(001) CoPdY4 surface (C2/c, monoclinic), 10.2 Å thin film | BEEF-vdW (remark: doubtful: it includes the strain energy of another functional's geometry) | specific surface energy 1.11 J m-2
(101) InS4Sc8 surface (I4/m, tetragonal), 3.4 Å thin film | HSE06 (remark: doubtful: it includes the strain energy of another functional's geometry) | specific surface energy 1.17 J m-2
(10-10) D019 Fe3Ga surface (P63/mmc, hexagonal), 13.2 Å thin film | r2SCAN (remark: doubtful: it includes the strain energy of another functional's geometry) | specific surface energy 1.79 J m-2
(100) Fe2NiPd3 surface (C2/m, monoclinic), 15.8 Å thin film | PET-OMat-S (machine-learned potential) | specific surface energy 1.81 J m-2
SrMgPd4Sn2 (R-3m), (11-20) surface, 6.8 Å film | PBEsol | specific surface energy 1.03 J m-2
(101) IrPtSn4 surface (P4/mmm, tetragonal), 11.1 Å thin film | PET-MAD-S 1.6 (machine-learned potential) | specific surface energy 0.79 J m-2
(100) Ni8Ti surface (I4/mmm, tetragonal), 7.4 Å thin film | CHGNet 0.3.0 (machine-learned potential) | specific surface energy 1.78 J m-2
RbKS (Pnma), (100) surface, 12.2 Å film | r²SCAN+D4+SOC (remark: doubtful: it includes the strain energy of another functional's geometry) | specific surface energy 0.31 J m-2
(10-10) In3NiRh2 surface (P-3m1, trigonal), 3.9 Å thin film | HSE06 (remark: doubtful: it includes the strain energy of another functional's geometry) | specific surface energy 1.31 J m-2
(110) CuMnZr2 surface (P4/mmm, tetragonal), 9.0 Å thin film | BLYP (remark: doubtful: it includes the strain energy of another functional's geometry) | specific surface energy 1.23 J m-2
(001) AsMnSe surface (P21/c, monoclinic), 8.0 Å thin film | PET-OMat-S (machine-learned potential) | specific surface energy 0.65 J m-2
HfNi4P2 (P42/mnm), (001) surface, 8.8 Å film | HSE06 (remark: doubtful: it includes the strain energy of another functional's geometry) | specific surface energy 2.08 J m-2